First-principles data

We ran PBEsol on CdWSe4 in No. 13 and found that its mean bond length between the Cd site and its 6 nearest neighbours is 2.790 angstrom.
We ran HSE06 on Cd2Ti2SnO8 in C2/m and found that its mean bond length between the Cd site and its 6 nearest neighbours is 2.343 angstrom.